When zinc germanium dinitride (ZnGeN₂) [P2₁/c] is calculated with GGA-PBEsol, the minimum Zn–neighbor distance d_min is 1.977 Å.